Calculated properties

DD-r2SCANH with spin-orbit coupling gives SrYCuTe₃ (space group Cmcm) a computed band gap of 1.2 eV.